At the LDA level, Zr3PtRhPdAlIn2 (#6) shows a density of states within about 0.4 eV of the Fermi energy of 0.424 states/eV per atom.
At the BEEF-vdW level, substitutional copper on the germanium site in BaGa2Ge2 (#164) (dopant: Cu, 25%) shows a density of states within about 0.4 eV of the Fermi energy of 0.412 states/eV per atom.
At the r2SCAN level, CoNi2CuAl4 (#99) shows a density of states within about 0.4 eV of the Fermi energy of 0.312 states/eV per atom, an electron spin polarization in an energy window around EF of 7.07 % and a largest atomic spin magnetic moment of 0.776 μB.
According to r²SCAN+SOC, substitutional tin on the iridium site in Hf2ZrIrN (#63) (site fraction 1/6) has a density of states within about 0.4 eV of the Fermi energy of 0.502 states/eV per atom.
At the LDA level, CdSn2Te3 (#139) shows a density of states within about 0.4 eV of the Fermi energy of 0.243 states/eV per atom.
At the AM05 level, a neutral Nb-on-Zr antisite (next to 6 N) in Zr4NbCN4 (R-3m) (30-atom cell) shows a density of states within about 0.4 eV of the Fermi energy of 0.292 states/eV per atom.
At the HSE03 level, substitutional aluminum on the indium site in SrLa2InN (#10) (site fraction 1/6) shows a density of states within about 0.4 eV of the Fermi energy of 0.451 states/eV per atom.
At the HSE06 level, substitutional iron on the arsenic site in Cu3AsS4 (#31) (site fraction 1/4) shows a density of states within about 0.4 eV of the Fermi energy of 0.250 states/eV per atom, an electron spin polarization in an energy window around EF of 47.35 %, a total spin moment ms of the cell of 3.007 μB and a largest atomic spin magnetic moment of 3.702 μB.
According to HSE06, substitutional indium on the iron site in cubic perovskite BaFeO3 (site fraction 1/8) has a density of states within about 0.4 eV of the Fermi energy of 0.076 states/eV per atom, an electron spin polarization in an energy window around EF of 94.09 %, a total spin moment ms of the cell of 27 μB and a largest atomic spin magnetic moment of 3.684 μB.
According to PBEsol+SOC, ThCr2Si2-type NpCo2Si2 (remark: not the ground state) has a density of states within about 0.4 eV of the Fermi energy of 1.513 states/eV per atom, a largest atomic spin magnetic moment of 2.829 μB and a largest magnitude of the atomic orbital moment μL of 2.833 μB.
According to r2SCAN, Ag substituting for Ir in IrGa4Al (I4/mcm) (25% Ag) (remark: doubtful: the k-mesh, or the interpolation on it, may be too coarse) has a density of states within about 0.4 eV of the Fermi energy of 0.317 states/eV per atom.
At the r2SCAN level, Sr2Rh4NiSb3 (#115) shows a density of states within about 0.4 eV of the Fermi energy of 0.709 states/eV per atom, an electron spin polarization in an energy window around EF of -13.95 % and a largest atomic spin magnetic moment of 0.797 μB.
At the HISS level, a neutral nitrogen monovacancy (site 2 of 4) in Zr8CN7 (#123) (calculated in a cell of 32 atoms) shows a density of states within about 0.4 eV of the Fermi energy of 0.275 states/eV per atom.
At the optB88-vdW level, Mg3Y3PdGa2 (#157) shows a density of states within about 0.4 eV of the Fermi energy of 0.719 states/eV per atom.
At the optB86b-vdW level, BaMn2Al9 (#191) shows a density of states within about 0.4 eV of the Fermi energy of 0.500 states/eV per atom, an electron spin polarization in an energy window around EF of -22.95 % and a largest atomic spin magnetic moment of 1.353 μB.
At the HSE06 level, a neutral silver monovacancy (site 1 of 4) in Au4Ag7Sb (#12) (calculated in a cell of 36 atoms) shows a density of states within about 0.4 eV of the Fermi energy of 0.223 states/eV per atom.
According to rVV10, substitutional vanadium on the zirconium site (next to 4 S and 2 Te) in ordered Hf0.5Zr0.5S1.75Te0.25 (#6) (site fraction 1/4) has a density of states within about 0.4 eV of the Fermi energy of 0.234 states/eV per atom, an electron spin polarization in an energy window around EF of 53.17 %, a total spin moment ms of the cell of 1.27 μB and a largest atomic spin magnetic moment of 1.287 μB.
At the r²SCAN+D3(BJ) level, Pt4SSe7 (P3m1) shows a density of states within about 0.4 eV of the Fermi energy of 0.182 states/eV per atom.
According to BEEF-vdW, substitutional indium on the magnesium site (next to 4 Au, 4 Ir and 6 Mg) in Mg3IrAu2 (#123) (site fraction 1/12) (remark: doubtful: the k-mesh, or the interpolation on it, may be too coarse) has a density of states within about 0.4 eV of the Fermi energy of 0.284 states/eV per atom.
According to r2SCAN, YAu3 (Pmmn) has a density of states within about 0.4 eV of the Fermi energy of 0.341 states/eV per atom, a G_Hill of 28.32 GPa, a VRH-averaged elastic modulus E of 78.32 GPa, a νH of 0.383, a polycrystalline P-wave velocity of 3.235 km s⁻¹ and a transverse sound velocity vt of the polycrystalline aggregate of 1.411 km s⁻¹.
According to SCAN+rVV10, substitutional nickel on the platinum site (10-fold site) in MoPt2Si3 (#26) (site fraction 1/8) has a density of states within about 0.4 eV of the Fermi energy of 0.219 states/eV per atom.
According to r²SCAN-L, a neutral aluminum monovacancy (14-fold site) in Ru2CoAgAl4 (#166) (calculated in a cell of 32 atoms) has a density of states within about 0.4 eV of the Fermi energy of 0.318 states/eV per atom.
At the PBEsol level, substitutional tantalum on the nickel site in nickel disilicide (NiSi2) (#225) (site fraction 1/8) shows a density of states within about 0.4 eV of the Fermi energy of 0.378 states/eV per atom.
According to r²SCAN+rVV10, substitutional silicon on the germanium site (site 1 of 2) in Y8Ge5Te (#82) (site fraction 1/10) has a density of states within about 0.4 eV of the Fermi energy of 0.654 states/eV per atom.
According to rev-vdW-DF2, In2GaS4 (#11) has a density of states within about 0.4 eV of the Fermi energy of 0.211 states/eV per atom and an excess enthalpy over a mechanical mixture of R-3m In3S4 and R-3m Ga3S4 of 13.08 meV/atom.
According to optB88-vdW, substitutional tantalum on the niobium site in Hf3NbMo2N6 (#146) (site fraction 1/4) has a density of states within about 0.4 eV of the Fermi energy of 0.288 states/eV per atom.
According to r2SCAN, Se substituting for P in In3GaPSb3 (R3m) (1 in 4) has a density of states within about 0.4 eV of the Fermi energy of 0.120 states/eV per atom.
At the r2SCAN level, substitutional manganese on the copper site (site 2 of 2) in Cu3SbSe4 (#121) (site fraction 1/12) shows a density of states within about 0.4 eV of the Fermi energy of 0.350 states/eV per atom, an electron spin polarization in an energy window around EF of -1.37 %, a total spin moment ms of the cell of 4.723 μB and a largest atomic spin magnetic moment of 4.331 μB.
At the vdW-DF-cx level, a neutral Fe vacancy in FeAl3Si2 (I4cm) (24-atom cell) shows a density of states within about 0.4 eV of the Fermi energy of 0.339 states/eV per atom.
At the OFR2 level, Sc2HfInC (P4/mmm) shows a density of states within about 0.4 eV of the Fermi energy of 0.407 states/eV per atom.
According to PBEsol, substitutional oxygen on the sulfur site in niobium monosulfide (NbS) (#164) (site fraction 1/18) has a density of states within about 0.4 eV of the Fermi energy of 0.604 states/eV per atom.
According to PBEsol, a neutral Cu vacancy (next to 11 Cu and 1 Sb) in Cu8Sb (I4/mmm) (27-atom cell) has a density of states within about 0.4 eV of the Fermi energy of 0.320 states/eV per atom.